Calculated properties

Within r2SCAN, Ga<sub>2</sub>GeNa<sub>2</sub>Sn in P-6m2 (remark: doubtful) is found to have an average DOS within approximately ±0.2 eV of the Fermi level of 0.327 states/eV per atom.
Sc4RhCo2Hg in R-3m (+1.2% biaxial strain in the (0001) plane) was studied in r2SCAN (remark: doubtful), where its strain energy equals 2.835 meV atom⁻¹ and its ⟨σ<sub>∥</sub>⟩ (tension positive) equals 2.159 GPa.
Al<sub>3</sub>As<sub>4</sub>In<sub>2</sub>P in Imm2 was studied in PBEsol, where its computed VBM–CBM gap equals 1.00 eV.
Ce2Ir3PdSi4 in P-4m2 was studied in PBEsol (remark: doubtful), where its total magnetic moment per atom equals 0.07 μB/atom.
InN<sub>3</sub>ScY in Imm2 (-1.5% [001] uniaxial strain) was studied in MS2 (remark: doubtful), where its orientationally averaged effective hole mass (harmonic average) equals 0.586 m_e.
Within r2SCAN, L10 FeNi (+2.25% [110] uniaxial strain, lateral dimensions fixed) is found to have an average DOS within approximately ±0.2 eV of the Fermi level of 0.637 states/eV per atom, a Fermi-surface average of v<sub>F</sub> of 5.097 10⁵ m/s, a spin polarization near the Fermi level of -57.22 % and a highest spin moment of any atom of 2.981 μB. In the lab, unstrained Fe0.5Ni0.5 (alloy, Fm-3m) shows an ordered moment of 2.6 μB (for Fe, neutron diffraction and magnetometry).
Within PBEsol, B19 PdTi in Pmma (-0.5% [001] uniaxial strain) is found to have an average DOS within approximately ±0.2 eV of the Fermi level of 1.193 states/eV per atom, a Fermi-surface average of v<sub>F</sub> of 2.959 10⁵ m/s, a strain energy of 0.279 meV atom⁻¹ and an applied uniaxial stress (σ > 0 for tension) of -0.921 GPa.
Within GW (G0W0@r²SCAN), Br<sub>2</sub>ISn in C2/m (-3% biaxial strain parallel to (001)) is found to have a computed VBM–CBM gap of 4.10 eV.
Within HSE06, PbCrF4 in C2/m is found to have an orientationally averaged effective hole mass (harmonic average) of 4.375 m_e and a highest spin moment of any atom of 3.715 μB.
Within HSE06+D3(BJ), C<sub>10</sub>H<sub>6</sub>O<sub>6</sub> in C2/c (pressurized to 0.5 GPa) is found to have a computed direct gap E<sub>g</sub>,dir of 3.236 eV.
Pd<sub>6</sub>SbTe<sub>2</sub> in I4mm (+1% biaxial strain parallel to (001)) was studied in PBEsol, where its V/N equals 18.7 Å³ per atom.
Within LAK, CdGaMgTi in Pmmm is found to have a reflectance R at λ = 589 nm of 48.07 %, an index of refraction at 589 nm of 3.289, an extinction coefficient k at 589 nm of 2.634, an index of refraction at 193 nm of 0.776 and an extinction coefficient k at 193 nm of 2.604.